Formula	Symmetry	Case	Theory	WF [eV]
fluorite-type Al2Cu	Fm-3m, no. 225	(110) facet, t_film = 4.0 Å	rev-vdW-DF2	4.6